DFT results

Task: estimate the HSE06 result for the (11-20) surface of Al2NP [P3m1] (3.5 Å film).
Answer: theoretical smallest direct gap 3.689 eV